DFT results

We ran DFT-r2SCAN on RbPuS4 (P4/nbm) and found that its electron DOS mass m_de is 4.2 m₀, its electron effective density of states (Nc) at 300 K is 2.1e+20 cm^-3, its energy separation to the next conduction band of the same spin is 0.05 eV, its spin splitting between the conduction band edges is 0.90 eV, its effective mass of holes is 4.8 m₀ and its m*_DOS,h is 7.6 m₀. We ran r2SCAN+rVV10 on trigonal Ba2PF (P3m1) and found that its electron DOS mass m_de is 0.38 m₀, its electron effective density of states (Nc) at 300 K is 5.9e+18 cm^-3, its energy difference between the first and second conduction bands is 2.16 eV, its effective mass of holes is 5.4 m₀, its m*_DOS,h is 16 m₀ and its effective density of states in the valence band at 300 K is 1.6e+21 cm^-3. When hexagonal LaHoH2I4 (P-6m2) is calculated with r2SCAN+rVV10, the electron DOS mass m_de is 2.7 m₀, the electron effective density of states (Nc) at 300 K is 1.1e+20 cm^-3, the energy difference between the first and second conduction bands is 0.41 eV, the effective mass of holes is 2.2 m₀, the m*_DOS,h is 4.8 m₀ and the effective density of states in the valence band at 300 K is 2.6e+20 cm^-3. We ran DFT-r2SCAN on MgSnF6 (P312) and found that its electron DOS mass m_de is 0.63 m₀, its electron effective density of states (Nc) at 300 K is 1.3e+19 cm^-3, its effective mass of holes is 9.6 m₀, its m*_DOS,h is 18 m₀, its effective density of states in the valence band at 300 K is 2e+21 cm^-3 and its energy separation ΔE to the next valence band is 0.00 eV. When rhombohedral Ti2V(PO4)3 (R-3c) is calculated with r2SCAN+U, the electron DOS mass m_de is 10 m₀, the electron effective density of states (Nc) at 300 K is 7.9e+20 cm^-3, the energy separation to the next conduction band of the same spin is 0.00 eV, the spin splitting between the conduction band edges is 1.24 eV, the effective mass of holes is 4.3 m₀ and the m*_DOS,h is 4.6 m₀. We ran r2SCAN+rVV10 on trigonal K4H3Br (P-3m1) and found that its electron DOS mass m_de is 0.62 m₀, its electron effective density of states (Nc) at 300 K is 1.2e+19 cm^-3, its energy difference between the first and second conduction bands is 0.68 eV, its effective mass of holes is 7.8 m₀, its m*_DOS,h is 9.0 m₀ and its effective density of states in the valence band at 300 K is 6.7e+20 cm^-3. When rhombohedral Na4Sn2Si3O12 (R-3c) is calculated with DFT-r2SCAN, the electron DOS mass m_de is 0.42 m₀, the electron effective density of states (Nc) at 300 K is 6.9e+18 cm^-3, the energy difference between the first and second conduction bands is 1.29 eV, the effective mass of holes is 2.2 m₀, the m*_DOS,h is 2.4 m₀ and the effective density of states in the valence band at 300 K is 9.3e+19 cm^-3. We ran r2SCAN+rVV10 on K2HgSnPo4 (I-42m) and found that its electron DOS mass m_de is 0.18 m₀, its electron effective density of states (Nc) at 300 K is 1.9e+18 cm^-3, its energy difference between the first and second conduction bands is 2.21 eV, its effective mass of holes is 0.48 m₀, its m*_DOS,h is 0.92 m₀ and its effective density of states in the valence band at 300 K is 2.2e+19 cm^-3. We ran r2SCAN+U on orthorhombic barium manganese fluoride (Cmc21) and found that its electron DOS mass m_de is 0.56 m₀, its electron effective density of states (Nc) at 300 K is 1.1e+19 cm^-3, its energy separation to the next conduction band of the same spin is 1.30 eV, its m*_DOS,h is 24 m₀, its effective density of states in the valence band at 300 K is 2.9e+21 cm^-3 and its energy separation to the next valence band of the same spin is 0.00 eV. When cubic Cs2AgYCl6 (Fm-3m) is calculated with r2SCAN+rVV10, the electron DOS mass m_de is 2.2 m₀, the electron effective density of states (Nc) at 300 K is 8.2e+19 cm^-3, the energy difference between the first and second conduction bands is 0.00 eV, the effective mass of holes is 1.2 m₀, the m*_DOS,h is 9.2 m₀ and the effective density of states in the valence band at 300 K is 7e+20 cm^-3. When Zr3SBr7 (P3m1) is calculated with r2SCAN+rVV10, the electron DOS mass m_de is 5.3 m₀, the electron effective density of states (Nc) at 300 K is 3.1e+20 cm^-3, the energy separation to the next conduction band of the same spin is 0.11 eV, the effective mass of holes is 11 m₀, the m*_DOS,h is 9.1 m₀ and the effective density of states in the valence band at 300 K is 6.9e+20 cm^-3. When monoclinic Rb2CeAc2O6 (C2/m) is calculated with DFT-r2SCAN, the electron DOS mass m_de is 42 m₀, the electron effective density of states (Nc) at 300 K is 6.7e+21 cm^-3, the energy difference between the first and second conduction bands is 0.20 eV, the effective mass of holes is 2.5 m₀, the m*_DOS,h is 3.7 m₀ and the effective density of states in the valence band at 300 K is 1.8e+20 cm^-3. When monoclinic Ge3TeSe2 (P21/m) is calculated with r2SCAN+rVV10, the electron DOS mass m_de is 0.49 m₀, the electron effective density of states (Nc) at 300 K is 8.6e+18 cm^-3, the energy difference between the first and second conduction bands is 0.31 eV, the effective mass of holes is 0.67 m₀, the m*_DOS,h is 1.0 m₀ and the effective density of states in the valence band at 300 K is 2.5e+19 cm^-3. When monoclinic C5H7N9 (Pc) is calculated with r2SCAN+rVV10, the electron DOS mass m_de is 5.3 m₀, the electron effective density of states (Nc) at 300 K is 3e+20 cm^-3, the energy difference between the first and second conduction bands is 0.11 eV, the effective mass of holes is 11 m₀, the m*_DOS,h is 13 m₀ and the effective density of states in the valence band at 300 K is 1.2e+21 cm^-3. When triclinic Na2PdIrF8 (P-1) is calculated with DFT-r2SCAN, the electron DOS mass m_de is 19 m₀, the electron effective density of states (Nc) at 300 K is 2e+21 cm^-3, the energy separation to the next conduction band of the same spin is 1.01 eV, the spin splitting between the conduction band edges is 0.98 eV, the effective mass of holes is 23 m₀ and the m*_DOS,h is 14 m₀. We ran r2SCAN+U on monoclinic Bi3MoO7 (C2) and found that its electron DOS mass m_de is 6.5 m₀, its electron effective density of states (Nc) at 300 K is 4.2e+20 cm^-3, its energy separation to the next conduction band of the same spin is 0.03 eV, its effective mass of holes is 4.1 m₀, its m*_DOS,h is 3.6 m₀ and its effective density of states in the valence band at 300 K is 1.7e+20 cm^-3.